Calculated properties

| formula | system | theory | remark | ΔE_ads of the pre-reaction complex (negative when bound) [eV] |
|---|---|---|---|---|
| α-cristobalite SiO2(101) surface with 4.9 single silanol groups/nm² | reaction Zn-O-H* + LaCp3 → Zn-O-La(C5H5)2* + CpH (next cycle's ligand exchange; following O-H* + ZnMe2 → O-ZnMe* + CH4 and then O-ZnMe* + H2O → O-Zn(OH)* + CH4; the grafted Zn is bonded to one O and one OH of the surface), computational cell spanning 1.63 nm^2 | HSE06-D3(BJ)//r2SCAN+rVV10 | not checked against measurements; includes a rearrangement of the surface; other bonds change too | -1.67 |